DFT results

At the RPBE level, As at the bcc Mo Σ5 (310)[001] symmetric tilt GB (solute concentration at the boundary of 1 atom/0.78 nm²) (remark: only its sign in r2SCAN was checked against measurements) shows a solute-induced change in the work of separation per solute atom in the Rice-Wang model, lowest-energy site on either fracture surface (negative = embrittling) of -2.22 eV.